Ta$_2$Ir$_3$Al$_3$ (#115) by SOGGA => density of electronic states g(E) within roughly 0.4 eV on either side of the Fermi level 0.641 states/eV per atom
Ir2Pt (I4/mmm), (100) surface, 5.5 Å film by HSEsol+SOC => calculated band gap E$_g$ 0.00 eV
FeCo$_3$PtNi$_3$ (#166), Al-for-Fe substitution (AlFe), 1/4 substitution by HSE => density of electronic states g(E) within roughly 0.4 eV on either side of the Fermi level 0.280 states/eV per atom, spin polarization around the Fermi energy -33.11 %, net spin magnetization integrated over the cell 44.3 μB, largest on-site spin moment 3.376 μB
Al$_3$B$_2$P$_4$As (#8) by PET-MAD-S 1.6 (machine-learned potential) => lowest Γ-point phonon frequency excluding acoustic modes (imaginary reported as negative) 110.9 cm-1